Within r2SCAN+D4, LuBiCl6 (P21/m) is found to have a density of 4.98 g/cm³.
KBe₄AsSe₃ (Amm2) was studied in r2SCAN+rVV10, where its magnetic moment equals 0.00 μB/atom.
MnCrMoO6 (P42nm) was studied in r2SCAN+U, where its largest atomic moment equals 2.84 μB, its magnetisation equals 0.89 T and its lead of parallel spins over the best other order equals 25 meV per magnetic atom.
Within DFT (PBE), AlSb (R-3m) is found to have a density of 4.03 g/cm³, an energy above competing phases of 95 meV/atom and a cohesive energy of 3.14 eV/atom. As measured, AlSb (ZnS type, F-43m) has a cohesive energy of 160 kcal/mol (atomization enthalpy at 298 K, thermochemical cycle). As measured, AlSb (cubic, F-43m) has a density of 4.26 g/cm³ (298 K).